Formula; Symmetry; System; Method; Result
AgInO; Pma2, orthorhombic; ε_[010] = +0.8%, uniaxial; rev-vdW-DF2; "cell parameter a 6.879 Å; lattice constant b 4.051 Å; c 8.234 Å; mass density 6.910 g/cm³; average nearest-neighbor distance ⟨dNN⟩ 2.150 Å; minimum distance from In to its nearest neighbors 2.163 Å"
Zn₈CrEr₂; P4/mmm, tetragonal; -; PBE; "cell parameter a 4.332 Å; c 11.01 Å"
LaYGa2O6; P4/mmm; -; PBEsol; "cell parameter a 3.829 Å; c 7.653 Å; mass density 6.855 g/cm³; average nearest-neighbor distance ⟨dNN⟩ 2.064 Å; minimum distance from O to its nearest neighbors 1.888 Å; distance from oxygen to the furthest atom in its first coordination sphere 1.938 Å"
ordered Ba₀.₅Sr₀.₅MnO₃; P6̄m2, hexagonal; ferromagnetic (0001) planes stacked antiferromagnetically; PBE; "cell parameter a 5.660 Å; c 4.805 Å; mass density 5.366 g/cm³; average nearest-neighbor distance ⟨dNN⟩ 2.095 Å"
ordered Zr₀.₅Ti₀.₅Si₂; Pmmn, orthorhombic; (010)-plane biaxial strain: +2%; r²SCAN; "cell parameter a 3.678 Å; lattice constant b 3.580 Å; c 14.54 Å; mass density 4.362 g/cm³; average nearest-neighbor distance ⟨dNN⟩ 2.542 Å; minimum distance from Si to its nearest neighbors 2.381 Å"
RbSrLaTeO6; F-43m; -; PBE; "cell parameter a 8.623 Å; mass density 5.549 g/cm³; average nearest-neighbor distance ⟨dNN⟩ 2.217 Å; minimum distance from O to its nearest neighbors 1.957 Å; distance from oxygen to the furthest atom in its first coordination sphere 1.957 Å"
MnCoPt3Ni3; P-4m2; -1.5% biaxial strain in the (001) plane; LDA; "cell parameter a 3.566 Å; c 7.487 Å; mass density 15.26 g/cm³; average nearest-neighbor distance ⟨dNN⟩ 2.522 Å; minimum distance from Co to its nearest neighbors 2.522 Å; distance from cobalt to the furthest atom in its first coordination sphere 2.643 Å"
ordered LuTa₀.₅Nb₀.₅O₄; Immm, orthorhombic; ε_[001] = +1.2%, uniaxial; r²SCAN; "cell parameter a 6.386 Å; lattice constant b 6.853 Å; c 7.116 Å; mass density 8.018 g/cm³; average nearest-neighbor distance ⟨dNN⟩ 2.015 Å; minimum distance from Ta to its nearest neighbors 1.953 Å"
ordered W₀.₅Mo₀.₅O₃; Pmc2₁, orthorhombic; -; rev-vdW-DF2; "cell parameter a 3.740 Å; lattice constant b 3.842 Å; c 14.17 Å; mass density 6.128 g/cm³; average nearest-neighbor distance ⟨dNN⟩ 1.788 Å; minimum distance from O to its nearest neighbors 1.678 Å"
ordered Ge₀.₆₂₅Si₀.₃₇₅; P3m1, trigonal; ε_[112̄0] = -2.4%, uniaxial; PBEsol; "cell parameter a 3.942 Å; c 12.98 Å; mass density 4.324 g/cm³; average nearest-neighbor distance ⟨dNN⟩ 2.390 Å; minimum distance from Ge to its nearest neighbors 2.392 Å; distance from germanium to the furthest atom in its first coordination sphere 2.468 Å"
WSnS₄; P6̄m2, hexagonal; under an applied pressure of 1 GPa; PBE+D3(BJ); "cell parameter a 3.348 Å; c 11.77 Å; mass density 6.259 g/cm³; average nearest-neighbor distance ⟨dNN⟩ 2.495 Å; average nearest-neighbor distance at the 6-coordinate Sn site 2.537 Å"
CoRh₄Tb; Cmcm, orthorhombic; -; PBE; "cell parameter a 3.852 Å; lattice constant b 15.34 Å; c 6.544 Å"
ordered Hf₀.₂₅Zr₀.₂₅Ti₀.₅O₂; Pm, monoclinic; -; PBEsol; "cell parameter a 6.124 Å; lattice constant b 3.850 Å; c 9.338 Å; mass density 3.721 g/cm³; average nearest-neighbor distance ⟨dNN⟩ 1.892 Å; conventional unit-cell parameter β 90.02 °"
Mn2CoNi; Pmmm; +1.2% biaxial strain in the (010) plane; PBE; "cell parameter a 2.541 Å; lattice constant b 3.512 Å; c 5.089 Å; mass density 8.317 g/cm³; average nearest-neighbor distance ⟨dNN⟩ 2.502 Å; minimum distance from Co to its nearest neighbors 2.494 Å"
Ni₈CoFe₂Mn; C2/m, monoclinic; ε_[100] = -1%, uniaxial; PBE; "cell parameter a 8.633 Å; lattice constant b 5.020 Å; c 6.162 Å; mass density 8.645 g/cm³; average nearest-neighbor distance ⟨dNN⟩ 2.485 Å; minimum distance from Mn to its nearest neighbors 2.497 Å"
FeMnZn₂F₁₀; P2₁/c, monoclinic; -; PBE+U; "cell parameter a 7.821 Å; lattice constant b 6.140 Å; c 8.587 Å; conventional unit-cell parameter β 116.3 °"